Crystal	Symmetry	System	Method	Remark	Result
CaCu2Se4Sn	I-4, tetragonal	-	MACE-MPA-0 (machine-learned potential)	-	G_VRH 9.66 GPa; Hill-averaged Young's modulus 27.11 GPa; second-order elastic constant C11 57.27 GPa; second-order elastic constant C12 41.77 GPa; second-order elastic constant C13 42.08 GPa; second-order elastic constant C33 52.29 GPa
AsBiSTe2	-	nanosheet	PBE	-	average in-plane Young's modulus Y_2D 61.60 N/m
Pb2Se2VO8Cl	P21	+2.25% shear strain between [010] and [100]	RPBE	-	hole effective mass (harmonic mean over directions) 3.863 m_e
GeO4Si	Cmmm, orthorhombic	+2% uniaxial strain along [010]	PET-MAD-S 1.6 (machine-learned potential)	-	E_strain 5.142 meV atom⁻¹; uniaxial normal stress (compression negative) 9.282 GPa
MoReS2Te2	Imm2, orthorhombic	-1.5% biaxial strain in the (001) plane	PET-OMAD-S (machine-learned potential)	-	E_strain 3.052 meV atom⁻¹; average in-plane stress (σ_xx + σ_yy)/2 (tensile > 0) -1.637 GPa
HfSSe	P3m1	-	GW (G0W0 from PBE)	-	calculated band gap 1.30 eV
Mo3Te8W	Pmm2, orthorhombic	-	r2SCAN+rVV10	doubtful	hole effective mass (harmonic mean over directions) 1.370 m_e
Mg2ZnO3	P-3m1	-1% uniaxial strain along [0001]	HSE06@PBE	-	calculated minimum direct energy gap 4.886 eV